Q: What does DFT (PBEsol) give for lanthanum indium sulfide (La3InS) [Pm-3m, cubic]?
A: The volume is 32.1 Å³/atom.

Task: estimate the DFT (PBEsol) result for BAl3P3Sb [P3m1, trigonal] (remark: without LO-TO splitting).
Answer: highest zone-center phonon frequency 662 cm-1

Task: estimate the B3PW91 result for Ga6NP5 [Pmm2, orthorhombic].
Answer: calculated smallest direct gap 1.466 eV

Q: What does MACE-MPA-0 (machine-learned potential) give for MgCd5S4Te2 [P3m1, trigonal]?
A: The lowest optical phonon at the zone centre (negative if imaginary) is 19.60 cm⁻¹.